CoCuSi2 [Pmn21] by GGA-PBE => formation energy per atom -0.20 eV/atom
Cd5PbS6 [Cm] by PET-OMat-S (machine-learned potential) => formation energy per atom -0.58 eV/atom
Sn2SrCaNb4O12 [I4/mmm] by LDA => formation energy per atom -2.68 eV/atom
ScInTe2H2 [Pmm2] by GGA-PBEsol => formation energy per atom -0.37 eV/atom